Calculated properties

With HISS, we obtain for a Hf vacancy (VHf) in monoclinic hafnium dioxide (net spin moment: 1 μB for charge +1, 0 μB for charge 0) (remark: the same atoms are lower as another defect) a total mass-weighted distortion ΔQ (+1/0) of 3.22 amu^½ Å and a largest atomic displacement between the +1 and 0 charge states of 0.21 Å.